formula & space group & case & method & metastable trap level Et − Ev (2−/3−) [eV] & metastable trap depth Ec − Et (2−/3−) [eV] \\
\hline
monoclinic HfO₂ & P2₁/c, monoclinic & Hf vacancy (V_Hf) & HSE06 & 2.25 & 3.44 \\